Computed values

formula	space group	functional	computed energy band gap [eV]	experimental value
zinc-blende ZnS	F-43m	r²SCAN+D3(BJ)	2.79	band gap 3.54 eV (β, 300 K)
LaSbTe	P4/nmm	WC	0.00	-